Calculated properties

| crystal | space group | case | functional | result |
|---|---|---|---|---|
| Re10Ga11Si9 | P4 | (001) surface | RPBE | Ead of C using RPBE 2.36 eV; Ead of O using RPBE -0.11 eV; difference in energy of adsorption (C minus O) at the GGA-RPBE level 2.47 eV |
| PdAgSn2 | P-3m1 | (10-10) surface | RPBE | Ead of C using RPBE 4.13 eV; CH3 adsorption energy (RPBE) 0.85 eV; RPBE adsorption energy difference ΔE_C − ΔE_CH3 3.28 eV |
| CoSn2Ge | Cmce | (100) surface | RPBE | Ead of C using RPBE 3.96 eV; CH3 adsorption energy (RPBE) 1.04 eV; RPBE adsorption energy difference ΔE_C − ΔE_CH3 2.92 eV |
| europium iron phosphide EuFe2P2 | I4/mmm, #139 | (001) surface | RPBE | Ead of C using RPBE 2.41 eV; Ead of O using RPBE -1.25 eV; difference in energy of adsorption (C minus O) at the GGA-RPBE level 3.67 eV |
| nickel boride Ni3B | Pnma, #62 | (101) surface | RPBE | Ead of C using RPBE 2.20 eV; Ead of O using RPBE -0.43 eV; difference in energy of adsorption (C minus O) at the GGA-RPBE level 2.62 eV |
| YbPdSb | Pnma | (210) surface | RPBE | Ead of C using RPBE 3.52 eV |
| intermetallic EuPdCu4 (10-11) surface | P-6m2, #187 | - | RPBE | Ead of C using RPBE 3.13 eV |
| thorium zirconium antimonide ThZrSb | I4/mmm, #139 | (001) surface | RPBE | Ead of C using RPBE 2.86 eV |
| rhodium telluride Rh3Te8 | R-3, #148 | (02-21) surface | RPBE | Ead of C using RPBE 3.87 eV; CH3 adsorption energy (RPBE) 1.11 eV; RPBE adsorption energy difference ΔE_C − ΔE_CH3 2.76 eV |
| intermetallic ErV2Ga4 (101) surface | I4/mmm, #139 | - | RPBE | Ead of C using RPBE 2.13 eV |
| nickel rhodium antimonide Ni3RhSb8 | P2/m, #10 | (110) surface | RPBE | Ead of C using RPBE 4.22 eV; CH3 adsorption energy (RPBE) 0.76 eV; RPBE adsorption energy difference ΔE_C − ΔE_CH3 3.47 eV |
| NiRhSb2Te2 (100) surface | P21, #4 | - | RPBE | Ead of C using RPBE 4.18 eV |